α-cristobalite SiO2(101) with 4.9 single silanols per nm², band of the bend of OH bonded to Si (one mode per cell) at the reacting site after the step O-H* + HfCp(NMe2)3 → O-Hf(NMe2)3* + CpH, 1.6 nm² cell / r²SCAN+rVV10 (remark: not checked against measurements; the product may have lower forms) / surface-normal component of the infrared intensity per cell 25 km/mol